Computed values

Q: What does r²SCAN+rVV10 give for BaCaAu2Sb2 [P-3m1]?
A: The E_form is -0.99 eV per atom.

Task: estimate the r²SCAN+rVV10 result for RbHgTaBr6 [P-31c].
Answer: E_form -1.08 eV per atom

Task: estimate the r²SCAN+rVV10 result for La4SiSbTe2 [P2/m].
Answer: E_form -1.56 eV per atom

Task: estimate the DFT (r2SCAN) result for YCo2Ni [R-3m].
Answer: E_form -0.18 eV per atom

Task: estimate the DFT (r2SCAN) result for NaAu(IO3)4 [P1].
Answer: E_form -0.43 eV per atom

Task: estimate the DFT (r2SCAN) result for Li8NpS6 [R-3].
Answer: E_form -1.59 eV per atom

Q: What does DFT (r2SCAN) give for Y6Cu2Ga [Immm]?
A: The E_form is -0.26 eV per atom.

Q: What does DFT (r2SCAN) give for MgV2Ru3 [P4/mmm]?
A: The E_form is -0.36 eV per atom.

Q: What does DFT (r2SCAN) give for Tl2ThTeO6 [Fm-3m]?
A: The E_form is -1.93 eV per atom.

Q: What does r²SCAN+rVV10 give for Ba6Sb2PSe [P21/c]?
A: The E_form is -1.41 eV per atom.

Q: What does r²SCAN+rVV10 give for CsNaPo [P4/nmm]?
A: The E_form is -1.10 eV per atom.

Task: estimate the DFT (r2SCAN) result for Sr2Rh3CuSn4 [P-4m2].
Answer: E_form -0.57 eV per atom